1. MgZn<sub>2</sub>O<sub>3</sub> in Cmc2<sub>1</sub>, -1% uniaxial strain along [010]: DFT-PBEsol longest distance from Zn to its first shell of neighbours 1.986 Å, mean transverse strain 0.359 %
2. Ti<sub>2</sub>V<sub>4</sub>TaNbSi<sub>8</sub> in Amm2, -0.8% uniaxial strain along [100]: SevenNet-l3i5 (machine-learned potential) (remark: doubtful: it relaxed to a cell whose proportions differ from the given one's by over 8%) volume 14.4 Å³ per atom
3. Pd<sub>3</sub>Cu in Cmmm, +1.6% biaxial strain in the (001) plane, other dimensions held: DFT-PBE density of states within about 0.2 eV of the Fermi level 1.193 states/eV per atom, mean Fermi velocity 3.108 10⁵ m/s, mean in-plane stress, positive in tension 5.328 GPa
4. Pb<sub>4</sub>SnTe<sub>5</sub> in I4/mmm: DFT-PBEsol volume 32.9 Å³ per atom
5. ordered InAs<sub>0.5</sub>Sb<sub>0.5</sub> in Pmn2<sub>1</sub>: DFT (r2SCAN) volume 31.8 Å³ per atom
6. CaZnCd<sub>2</sub>F<sub>8</sub> in Immm: HSE06@PBE calculated smallest direct gap 6.003 eV
7. HfSiC<sub>2</sub> in R3m, +1.12% shear strain between [11-20] and [1-100]: HSE06@PBE calculated band gap 2.04 eV
8. SnSiO4 in P-3m1: rigid-ion Morse (force field) elastic constant C44 18.09 GPa